Formula & Space group & Case & Theory & Density of states within about 0.4 eV of the Fermi level [states/eV per atom] \\
\hline
InMgSc2 & Cmcm, orthorhombic & neutral Sc vacancy, 32-site supercell & PBEsol & 0.831 \\
IrSc5Zn4 & P4/mmm, tetragonal & - & optPBE-vdW & 0.761 \\
Ba2InPd3 & R-3m, rhombohedral & neutral In vacancy, 24-site supercell & vdW-DF3-opt1 & 0.480 \\
B2Cr2Ni & P4/mbm, tetragonal & neutral antisite B on the Ni sublattice, 40-site supercell & r2SCAN+rVV10 & 0.674 \\
Sc3As2S & C2/c & - & TM & 0.321 \\
Al2Au8Mg & P-1, triclinic & neutral antisite Al on the Au sublattice (13-fold site), 33-site supercell & HSE12s & 0.201 \\
PdSc6Si2 & P31m, trigonal & - & N12 & 1.359 \\
HfNiZn11 & P-1, triclinic & neutral Zn vacancy (next to 1 Hf, 1 Ni and 12 Zn), 26-site supercell & HISS & 0.267 \\
chromium aluminum carbide & R3m, rhombohedral & vanadium substituting for Cr (site 2 of 2), 1/14 substitution & r2SCAN+rVV10 & 0.780 \\
WAl12 & Im-3 & - & BEEF-vdW & 0.339 \\
Ir5Ru4V4 & I4/m, tetragonal & - & HSE06 & 0.575 \\
Sr6RhGa2 & P31m & - & BEEF-vdW & 0.765 \\